Relaxed structures from a DFT study of NH3 adsorbed on Ru(0001) precovered with 11.8 F per nm²

They can include metastable forms and reference structures, such as a clean host or a free molecule. Learned potentials proposed many of the starting structures, and made any amorphous part.

A slab (F12H3NRu64), relaxed in rev-vdW-DF2 with the first 32 atoms held:
80
Lattice="10.8425 0 0 -5.4212 9.3898 0 0 0 22.5" pbc="T T F"
Ru 0 1.565 6
Ru 2.711 1.565 6
Ru 5.421 1.565 6
Ru 8.132 1.565 6
Ru -1.355 3.912 6
Ru 1.355 3.912 6
Ru 4.066 3.912 6
Ru 6.777 3.912 6
Ru -2.711 6.26 6
Ru 0 6.26 6
Ru 2.711 6.26 6
Ru 5.421 6.26 6
Ru -4.066 8.607 6
Ru -1.355 8.607 6
Ru 1.355 8.607 6
Ru 4.066 8.607 6
Ru 1.355 0.783 8.138
Ru 4.066 0.783 8.138
Ru 6.777 0.783 8.138
Ru 9.487 0.783 8.138
Ru 0 3.13 8.138
Ru 2.711 3.13 8.138
Ru 5.421 3.13 8.138
Ru 8.132 3.13 8.138
Ru -1.355 5.477 8.138
Ru 1.355 5.477 8.138
Ru 4.066 5.477 8.138
Ru 6.777 5.477 8.138
Ru -2.711 7.825 8.138
Ru 0 7.825 8.138
Ru 2.711 7.825 8.138
Ru 5.421 7.825 8.138
Ru 0.001 1.562 10.27
Ru 2.71 1.562 10.286
Ru 5.421 1.56 10.281
Ru 8.138 1.562 10.293
Ru -1.349 3.913 10.279
Ru 1.358 3.915 10.275
Ru 4.065 3.914 10.275
Ru 6.784 3.914 10.28
Ru -2.704 6.259 10.275
Ru 0.003 6.26 10.277
Ru 2.71 6.26 10.275
Ru 5.424 6.266 10.293
Ru -4.065 8.605 10.268
Ru -1.349 8.609 10.274
Ru 1.358 8.603 10.277
Ru 4.072 8.607 10.269
Ru 1.345 0.772 12.334
Ru 4.058 0.789 12.341
Ru 6.773 0.782 12.321
Ru 9.488 0.784 12.334
Ru 0.011 3.116 12.33
Ru 2.718 3.116 12.322
Ru 5.433 3.142 12.318
Ru 8.142 3.135 12.328
Ru 1.409 5.445 12.336
Ru -1.396 5.455 12.33
Ru 4.057 5.472 12.325
Ru 6.793 5.482 12.327
Ru -2.714 7.831 12.323
Ru 2.718 7.829 12.331
Ru 5.424 7.825 12.337
Ru -0.002 7.874 12.327
F 0.01 6.246 13.823
F 6.86 2.282 13.915
F -2.593 4.761 13.946
F 5.413 4.801 13.914
F -0.045 9.271 13.941
F 3.718 2.171 14.006
F 2.603 4.771 13.951
F 0.051 3.244 14.241
F 5.422 7.688 14.239
F -2.595 7.782 14.248
F 2.577 7.762 14.219
F 9.38 0.851 14.25
N 1.317 0.742 14.463
H 0.341 0.867 14.778
H -3.751 9.218 14.789
H 1.904 1.489 14.854

A slab (F12H3NRu64), relaxed in rev-vdW-DF2 with the first 32 atoms held:
80
Lattice="10.8425 0 0 -5.4212 9.3898 0 0 0 22.5" pbc="T T F"
Ru 0 1.565 6
Ru 2.711 1.565 6
Ru 5.421 1.565 6
Ru 8.132 1.565 6
Ru -1.355 3.912 6
Ru 1.355 3.912 6
Ru 4.066 3.912 6
Ru 6.777 3.912 6
Ru -2.711 6.26 6
Ru 0 6.26 6
Ru 2.711 6.26 6
Ru 5.421 6.26 6
Ru -4.066 8.607 6
Ru -1.355 8.607 6
Ru 1.355 8.607 6
Ru 4.066 8.607 6
Ru 1.355 0.783 8.138
Ru 4.066 0.783 8.138
Ru 6.777 0.783 8.138
Ru 9.487 0.783 8.138
Ru 0 3.13 8.138
Ru 2.711 3.13 8.138
Ru 5.421 3.13 8.138
Ru 8.132 3.13 8.138
Ru -1.355 5.477 8.138
Ru 1.355 5.477 8.138
Ru 4.066 5.477 8.138
Ru 6.777 5.477 8.138
Ru -2.711 7.825 8.138
Ru 0 7.825 8.138
Ru 2.711 7.825 8.138
Ru 5.421 7.825 8.138
Ru 0.003 1.565 10.293
Ru 2.711 1.565 10.264
Ru 5.42 1.566 10.291
Ru 8.133 1.57 10.287
Ru -1.351 3.907 10.279
Ru 1.358 3.911 10.269
Ru 4.066 3.912 10.264
Ru 6.776 3.91 10.282
Ru -2.709 6.259 10.269
Ru 0.007 6.259 10.279
Ru 2.712 6.257 10.292
Ru 5.421 6.257 10.285
Ru -4.063 8.609 10.285
Ru -1.354 8.609 10.282
Ru 1.352 8.604 10.288
Ru 4.072 8.604 10.286
Ru 6.774 0.784 12.309
Ru 9.493 0.776 12.311
Ru 2.719 3.125 12.269
Ru 8.136 3.136 12.335
Ru -1.365 5.483 12.325
Ru 6.791 5.486 12.327
Ru -2.711 7.809 12.327
Ru -0.004 7.819 12.335
Ru 2.719 7.823 12.311
Ru 5.427 7.821 12.329
Ru 1.353 0.766 12.352
Ru 4.074 0.756 12.359
Ru 5.448 3.136 12.359
Ru -0.01 3.151 12.353
Ru 1.334 5.475 12.351
Ru 4.079 5.488 12.352
F 0.153 0.001 13.943
F 8.119 0.008 13.917
F 2.701 1.399 13.921
F 4.205 4.003 13.921
F 4.145 6.91 13.943
F 6.715 2.55 13.958
F -1.319 2.657 14.006
F 1.11 4.055 13.982
F 1.112 6.855 14.006
F -0.208 9.339 13.959
F 6.72 5.443 14.246
F -2.713 7.891 14.247
N -1.351 5.479 14.464
H -1.376 4.513 14.818
H -0.498 5.937 14.814
H -2.18 5.993 14.8
